Computed values

crystal  symmetry  system  functional  remark  result
am-Ga2O3  -  O atom (bonded to 3 Ga; 3.81 Å from the defect) at an O vacancy holding two H (charge +2; as one H on metal and a hydroxyl; the missing O was bonded to 3 Ga; nearest metals Ga at 1.8 Å, Ga at 1.9 Å, Ga at 2.3 Å, Ga at 3.0 Å and Ga at 3.7 Å)  HSE06 on r2SCAN geometries  such values missed their lab check; a learned potential made the glass  quadrupole coupling C_Q of ¹⁷O 6.61 MHz
lone W adatom on 3% biaxially compressed Rh(111)  -  -  RPBE  the same calculation in r2SCAN+rVV10 missed its lab check on metal adatoms  adsorption energy from the free atom (negative if bound) -5.643 eV
wurtzite GaN  P63mc  Ca on Ga's site next to F on N's site, in its lowest form at each charge  DFT-HSE06  it may have changed its form; a charge isn't stable at this strain; not checked against measurements  transition level above the valence band top at +2% biaxial strain in the (001) plane (+1/-1) 3.058 eV
2H-MoTe2  -  I replacing Te (I(Te))  DFT-HSE06  this method missed its lab check on levels  zero phonon line (hole capture at charge 0) 0.78 eV; relaxation energy (hole capture at charge 0) 0.18 eV; mean phonon energy (hole capture at charge 0) 21 meV; lower bound on the Huang Rhys factor (hole capture at charge 0) 8.6; classical barrier to nonradiative capture (hole capture at charge 0) 0.48 eV; emission peak if radiative (hole capture at charge 0) 0.60 eV
MgAl2O4 in non-crystalline form  -  one Kr atom, at one cell's bottleneck, in a ring of 5 Al and 5 O atoms, centred 1.59 Å from the nearest atom of the undisturbed glass, closest contact Kr to O 2.54 Å  rev-vdW-DF2 on r2SCAN+rVV10 geometries  not checked against measurements; a learned potential made the glass; bonds of the glass change; a lower path may be missing; the top is approximate, as no saddle converged  barrier to permeation (highest point of the easiest path through the glass, relative to the free gas) 5.35 eV; barrier to diffusion (highest point of the easiest path through the glass, relative to the lowest site) 4.08 eV
α-cristobalite SiO2(101) with 4.9 single silanols per nm²  -  band of the bend of OH bonded to Si (mixed with the Si-O stretch of OH bonded to Si; motion of the slab's own bonds; 2 modes per cell) at the reacting site before the step O-HfI3* + H2O → O-HfI2(OH)* + HI (earlier: HfI4 binds at O-H and loses I as HI), 1.6 nm² cell  r2SCAN+rVV10  not checked against measurements  infrared intensity (per cell, field normal to the surface) 130 km/mol
amorphous In-Ga-Zn oxide (In:Ga:Zn = 2:1:2)  -  O atom (bonded to 3 In and 1 Zn; 3.31 Å from the defect) at an O vacancy holding one H (charge -1; as H on metal; the missing O was bonded to 1 Ga and 3 Zn; nearest metals Zn at 1.7 Å, Ga at 2.1 Å, Zn at 2.5 Å, Zn at 2.8 Å and In at 2.8 Å)  DFT-r2SCAN  such values missed their lab check; a learned potential made the glass; it may ionize in a larger cell; metals trap two of the electrons, and in HSE06 such forms are almost never as stable as charge +1  quadrupole coupling C_Q of ¹⁷O -2.61 MHz; field-gradient asymmetry η 0.64
CH4 over fluorinated c-Y2O3(111) (bixbyite, 9.3 F per nm²)  -  molecularly adsorbed at 0.52 per nm²  HSE06-D3//r2SCAN+rVV10  not checked against measurements; one of several forms of this termination  adsorption energy (negative if bound) -0.22 eV
amorphous HfO2 surface model (OH coverage = 6.7 nm⁻²)  -  band of the O-H stretch of hydrogen-bonded OH bonded to two Hf (one mode per cell) at the reacting site before the step O-H* + SiMe3(NMe2) → O-SiMe3* + HNMe2, A_cell = 1.2 nm²  r2SCAN+rVV10  such values missed their lab check in r2SCAN+rVV10; one small patch, and a learned potential made the glass; rough for a hydrogen-bonded group  anharmonic wavenumber (Morse estimate) 3313 cm-1
non-crystalline In-Ga oxide of metal composition In:Ga = 1:1  -  O atom (neighbours In at 2.04 Å (which has 5 O), In at 2.07 Å (5 O), In at 2.10 Å (5 O); 2.58 Å from the defect) at an O vacancy (charge +2; the missing O was bonded to 3 In and 1 Ga; nearest metals In at 2.4 Å, In at 2.5 Å, Ga at 2.7 Å, In at 2.7 Å and Ga at 3.2 Å)  LAK ΔSCF on r2SCAN geometries  not checked against measurements; a learned potential made the glass; the structure isn't a minimum in HSE06; without the cell's charged background, about 0.2 eV higher per unit of positive charge  core-level O 1s binding-energy shift (relative to its element's mean in the defect-free film) -0.16 eV
phosphosilicate glass with one P to eight Si (modelled as Si32P4O74)  -  reaction Si-O + CH3OH → Si-OCH3 + H-O of one molecule with one Si-O bond, at one 1.61 Å bond picked as typical, with the attacked Si bonded to 4 O, and the leaving O to 2 Si at an angle of 132° to the bond, with the molecule beside it, before it reacts  r2SCAN+rVV10  the glass is a bond-switching model  distance from the attacked Si to the leaving O 1.61 Å; distance from the attacked Si to the molecule's O 4.26 Å; distance from the molecule's O to the transferred H 0.97 Å; distance from the leaving O to the transferred H 3.75 Å
Ru(0001) with a quarter monolayer of atomic oxygen adsorbed at hcp hollows in a (2×2) arrangement  -  surface Ru atom (bonded to 9 Ru, and to I of the adsorbate; 1.2 Å below the adsorbate-free surface's top heavy atom) beside intact adsorbed HI, surface concentration Γ = 0.99 nm⁻²  r2SCAN+rVV10  at best metastable, as a reacted form is lower  shortest bond length Ru-Ru 2.58 Å; longest bond length Ru-Ru 2.72 Å; bond length Ru-I (to the adsorbate) 2.72 Å
HfZrO4  No. 7  complex of Al replacing Zr and Y replacing Hf (Al(Zr)–Y(Hf)), polar orthorhombic phase, Hf and Zr in alternate (001) planes, charge -2, atom: Al with 6 O at 1.86 to 2.09 Å, part of the defect  r2SCAN ΔSCF  such values missed their lab check, which had only other elements  core-level Al 2p binding-energy shift (relative to Al on Hf's site at charge -1) -0.20 eV; initial-state part of the Al 2p shift (relative to Al on Hf's site at charge -1) -0.21 eV; final-state (screening) part of the Al 2p shift (relative to Al on Hf's site at charge -1) 0.01 eV
tetragonal RuO2  No. 136  N interstitial (N(i)), lowest-energy site, kick-out configuration with N on the O site, N coordinated by 1 O, host O displaced from lattice sites  DFT-r2SCAN  run without spin, though r2SCAN would give the crystal moments  vibrational energy ħω of N in the fixed host (lowest of three modes) 37 meV; vibrational energy ħω of N in the fixed host (middle of three modes) 67 meV; vibrational energy ħω of N in the fixed host (highest of three modes) 117 meV
[Hg(C2H8N2)2]²⁺(aq)  -  roughly tetrahedral, singlet, ligand bound by 4 amine N; ligand, in any protonation state: ethylenediamine  B3LYP-D4/C-PCM with no outer waters  -  shortest bond length from Hg to the ligand's amine N 2.307 Å; longest bond length from Hg to the ligand's amine N 2.335 Å
gaseous MoCl5(OSiMe3)  -  name: pentachloro(trimethylsiloxo)molybdenum  ωB97M-V//ωB97X-D3(BJ)  not checked against measurements; the ion is at best metastable  adiabatic ionization energy 9.21 eV